Computed values

Zr(NMe2)4 adsorbed on Ge(100)-(2×1), with one H on each dimer atom, coverage 0.78 per nm², intact by r2SCAN+rVV10 -> net Bader charge on the adsorbate 0.00 e, vacuum level shift on adsorption -0.24 eV
CH₃CH₂CHC/Ni(111) by rev-vdW-DF2 -> net Bader charge on the adsorbate -0.38 e, work function change on adsorption (one adsorbate per 0.85 nm²) -0.67 eV, highest harmonic wavenumber of the adsorbate 3014 cm-1
SiH/Mo(321) by rev-vdW-DF2 (remark: some starts fell apart, so it may be short-lived) -> net Bader charge on the adsorbate -0.51 e, work function change on adsorption (one adsorbate per 1.11 nm²) 0.04 eV, highest harmonic wavenumber of the adsorbate 1311 cm-1
MoCl5 adsorbed on Si-terminated Mo3Si(110) precovered with 5.2 I per nm², 1.35 nm² cell by rev-vdW-DF2 (remark: an adsorbed state may be short-lived) -> net Bader charge on the adsorbate -0.89 e, work function change on adsorption 0.80 eV, highest harmonic wavenumber of the adsorbate 363 cm-1
HNEt2 adsorbed on hydroxylated monoclinic HfO2(-111), with 2.3 terminal OH and 2.3 bridging OH per nm², coverage 0.76 per nm², intact by r2SCAN+rVV10 -> net Bader charge on the adsorbate 0.07 e, vacuum level shift on adsorption -0.54 eV
c-[CCCHCHCH] adsorbed on NbSi₂(101̄2) with Si termination by rev-vdW-DF2 (remark: the surface itself rearranges) -> net Bader charge on the adsorbate -1.80 e, work function change on adsorption (one adsorbate per 1.53 nm²) -0.42 eV, highest harmonic wavenumber of the adsorbate 3128 cm-1
Ir(211) with adsorbed cyclo-CH₂CH₂CH₂CHCH₂CH₂CHCH by rev-vdW-DF2 -> net Bader charge on the adsorbate -0.13 e, work function change on adsorption (one adsorbate per 1.09 nm²) -1.02 eV, highest harmonic wavenumber of the adsorbate 3008 cm-1
N(CH₃)₂* on Si-terminated C54-TiSi₂(111) precovered with 8.8 Si*/nm², 1.82 nm² cell by rev-vdW-DF2 (remark: the surface itself rearranges; the search may have missed a lower arrangement of the layer) -> net Bader charge on the adsorbate -0.81 e, work function change on adsorption -0.37 eV, highest harmonic wavenumber of the adsorbate 3022 cm-1
COS adsorbed on TiN(111) with a full monolayer of NH at the next N lattice sites, coverage 1.08 per nm², intact by r2SCAN+rVV10 (remark: an idealized termination; at best metastable, as a reacted form is lower in r2SCAN+rVV10) -> net Bader charge on the adsorbate -0.01 e, work function change on adsorption 0.01 eV
CH₃C(CH₂)CH₂(ads) on IrAl(110) with Al/Ir termination by rev-vdW-DF2 -> net Bader charge on the adsorbate -0.24 e, work function change on adsorption (one adsorbate per 1.02 nm²) -0.72 eV, highest harmonic wavenumber of the adsorbate 3062 cm-1
CHCHCHCCH surface species on a CoSi₂(111) slab with silicon termination by rev-vdW-DF2 -> net Bader charge on the adsorbate -2.23 e, work function change on adsorption (one adsorbate per 1.12 nm²) -0.48 eV, highest harmonic wavenumber of the adsorbate 3031 cm-1
atomic O on bare alpha-MoO₃(010), coverage 0.77 per nm² by r2SCAN+rVV10 -> net Bader charge on the adsorbate -0.39 e, vacuum level shift on adsorption 0.05 eV, magnitude of the adsorbate's Hirshfeld spin moment 0.00 μB
further H atom added to Rh(111) with an existing H coverage of 6.0 atoms nm⁻², 1.01 nm² cell by rev-vdW-DF2 -> net Bader charge on the adsorbate -0.15 e, work function change on adsorption 0.00 eV, highest harmonic wavenumber of the adsorbate 1133 cm-1
(3-aminopropyl)triethoxysilane adsorbed on hydroxylated α-Al2O3(0001), with 15.3 bridging OH per nm², coverage 0.73 per nm², intact by r2SCAN+rVV10 -> net Bader charge on the adsorbate 0.04 e, vacuum level shift on adsorption -0.53 eV
N₂ on p(2×1)-O/W(110), 0.5 ML O in threefold hollows, coverage 0.88 per nm², intact by r2SCAN+rVV10 -> net Bader charge on the adsorbate -0.22 e, work function change on adsorption -0.01 eV
CF₄ on free-standing graphene, coverage 0.77 per nm², intact by r2SCAN+rVV10 -> net Bader charge on the adsorbate -0.02 e, work function change on adsorption -0.01 eV